First-principles data

NaFeF4 in Fdd2, #43 / DFT-r2SCAN / crystallographic density D_x: 3.47 g/cm^3 / signed distance to the hull of all other phases (positive above): 33 meV per atom / cohesive energy per atom: 4.28 eV per atom; vs experiment: NaFeF4 (NaNbO2F2 type, P21/c): density = 3.28 g/cm³ (single crystal, measured density)
Ti2Ni2GeSi in P2_1/m, #11 / DFT-r2SCAN / crystallographic density D_x: 6.52 g/cm^3 / signed distance to the hull of all other phases (positive above): 23 meV per atom / cohesive energy per atom: 5.32 eV per atom / density of states at the Fermi energy: 0.12 per eV per atom
YUSe5 in P4_2mc, #105 / DFT-r2SCAN / crystallographic density D_x: 7.45 g/cm^3 / signed distance to the hull of all other phases (positive above): 66 meV per atom / cohesive energy per atom: 4.61 eV per atom / density of states at the Fermi energy: 0.21 per eV per atom
YNb3O6 in Immm, #71 / DFT-r2SCAN / crystallographic density D_x: 6.26 g/cm^3 / cohesive energy per atom: 6.95 eV per atom
Th3Rh2CdPb3 in P6_3mc, #186 / DFT-r2SCAN / crystallographic density D_x: 11.12 g/cm^3 / signed distance to the hull of all other phases (positive above): 42 meV per atom / cohesive energy per atom: 4.84 eV per atom / density of states at the Fermi energy: 0.09 per eV per atom
Ba2CuO2Cl in P-3m1, #164 / r2SCAN+rVV10 / crystallographic density D_x: 4.57 g/cm^3 / cohesive energy per atom: 4.93 eV per atom
FeNbI6 in P1 / r2SCAN+U+rVV10 / crystallographic density D_x: 5.18 g/cm^3 / signed distance to the hull of all other phases (positive above): 24 meV per atom
KAgO2 in P2_1/c, #14 / r2SCAN+rVV10 / crystallographic density D_x: 5.01 g/cm^3 / signed distance to the hull of all other phases (positive above): 82 meV per atom / cohesive energy per atom: 3.19 eV per atom
Hf2ZrB6 in P6/mmm, #191 / DFT-r2SCAN / crystallographic density D_x: 9.45 g/cm^3 / signed distance to the hull of all other phases (positive above): 0 meV per atom / cohesive energy per atom: 7.24 eV per atom / density of states at the Fermi energy: 0.09 per eV per atom
C15 CaNi2 in Fd-3m / DFT-r2SCAN / crystallographic density D_x: 5.80 g/cm^3 / signed distance to the hull of all other phases (positive above): -19 meV per atom / cohesive energy per atom: 3.92 eV per atom / density of states at the Fermi energy: 0.74 per eV per atom
KNi4Sb2 in R-3m / r2SCAN+rVV10 / crystallographic density D_x: 6.56 g/cm^3 / signed distance to the hull of all other phases (positive above): 8 meV per atom / cohesive energy per atom: 3.97 eV per atom / density of states at the Fermi energy: 0.64 per eV per atom
Y2MgCu2 in P4/mbm, #127 / DFT-r2SCAN / crystallographic density D_x: 5.07 g/cm^3 / signed distance to the hull of all other phases (positive above): -13 meV per atom / cohesive energy per atom: 3.78 eV per atom / density of states at the Fermi energy: 1.07 per eV per atom
K2Au4S3 in I-42m, #121 / DFT-r2SCAN / crystallographic density D_x: 6.59 g/cm^3 / signed distance to the hull of all other phases (positive above): 46 meV per atom / cohesive energy per atom: 3.29 eV per atom
Rb3VCl5 in P2_1/m, #11 / r2SCAN+rVV10 / crystallographic density D_x: 3.24 g/cm^3 / signed distance to the hull of all other phases (positive above): 38 meV per atom / cohesive energy per atom: 3.67 eV per atom
Li5Nb3O6F2 in Cm, no spin / DFT-r2SCAN / crystallographic density D_x: 4.44 g/cm^3 / cohesive energy per atom: 5.53 eV per atom
AgGdO2 in R-3m / DFT-r2SCAN / crystallographic density D_x: 7.16 g/cm^3 / cohesive energy per atom: 5.52 eV per atom
cubic double perovskite Sr2CrSbO6 / DFT-PBE / crystallographic density D_x: 5.86 g/cm^3 / signed distance to the hull of all other phases (positive above): 76 meV per atom / cohesive energy per atom: 5.08 eV per atom
Rh3IrAl4 in I4/mmm, #139 / DFT-r2SCAN / crystallographic density D_x: 9.53 g/cm^3 / signed distance to the hull of all other phases (positive above): 0 meV per atom / cohesive energy per atom: 5.86 eV per atom / density of states at the Fermi energy: 0.25 per eV per atom
Pb2PtI6 in P2_1/c, #14 / r2SCAN+rVV10 / crystallographic density D_x: 6.55 g/cm^3 / signed distance to the hull of all other phases (positive above): 66 meV per atom / cohesive energy per atom: 2.82 eV per atom
AlAsO4 in Cmmm, #65 / DFT-PBE / crystallographic density D_x: 4.93 g/cm^3 / signed distance to the hull of all other phases (positive above): 65 meV per atom / cohesive energy per atom: 5.06 eV per atom; vs experiment: AlAsO4 (trigonal, P3121): density = 3.25 g/cm³ (298 K)
V3O5 in Cc / r2SCAN+U / crystallographic density D_x: 4.82 g/cm^3 / signed distance to the hull of all other phases (positive above): 33 meV per atom; vs experiment: V3O5 (P2/c): density = 4.73 g/cm³
LiAlTe2 in I-42d, #122 / DFT-r2SCAN / crystallographic density D_x: 3.98 g/cm^3 / signed distance to the hull of all other phases (positive above): -57 meV per atom / cohesive energy per atom: 3.28 eV per atom
EuMg2F6 in P4/mmm, #123 / DFT-r2SCAN / crystallographic density D_x: 4.27 g/cm^3 / signed distance to the hull of all other phases (positive above): 37 meV per atom / cohesive energy per atom: 5.09 eV per atom
ScTaGa in P4/nmm, #129 / DFT-PBE / crystallographic density D_x: 8.36 g/cm^3 / signed distance to the hull of all other phases (positive above): 23 meV per atom / cohesive energy per atom: 5.34 eV per atom / density of states at the Fermi energy: 0.47 per eV per atom
Y3In in Pm-3m, #221 / DFT-r2SCAN / crystallographic density D_x: 5.46 g/cm^3 / signed distance to the hull of all other phases (positive above): 30 meV per atom / cohesive energy per atom: 4.03 eV per atom / density of states at the Fermi energy: 0.69 per eV per atom
Cs2CoO3 in C2/m, #12 / r2SCAN+rVV10 / crystallographic density D_x: 4.81 g/cm^3 / cohesive energy per atom: 4.01 eV per atom
HfCo3B in P4/mbm, #127 / DFT-r2SCAN / crystallographic density D_x: 10.84 g/cm^3 / signed distance to the hull of all other phases (positive above): 52 meV per atom / cohesive energy per atom: 5.72 eV per atom / density of states at the Fermi energy: 0.61 per eV per atom
Ta2Fe3Al in P6_3/mmc, #194 / DFT-r2SCAN / crystallographic density D_x: 11.27 g/cm^3 / signed distance to the hull of all other phases (positive above): -17 meV per atom / cohesive energy per atom: 5.82 eV per atom / density of states at the Fermi energy: 0.53 per eV per atom
Mn2ZnAl2Si2 in I4/mmm / DFT-r2SCAN / crystallographic density D_x: 5.53 g/cm^3 / signed distance to the hull of all other phases (positive above): 58 meV per atom / cohesive energy per atom: 3.71 eV per atom / density of states at the Fermi energy: 0.07 per eV per atom
Li2HgB2 in P-6m2 / DFT-PBE / crystallographic density D_x: 5.99 g/cm^3 / signed distance to the hull of all other phases (positive above): 98 meV per atom / cohesive energy per atom: 3.38 eV per atom / density of states at the Fermi energy: 0.24 per eV per atom
Rb3KO2 in P2_1/m, #11 / DFT-r2SCAN / crystallographic density D_x: 3.89 g/cm^3 / signed distance to the hull of all other phases (positive above): 31 meV per atom / cohesive energy per atom: 2.52 eV per atom
Be2B2O5 in Ccc2, #37 / DFT-r2SCAN / crystallographic density D_x: 2.95 g/cm^3 / cohesive energy per atom: 6.49 eV per atom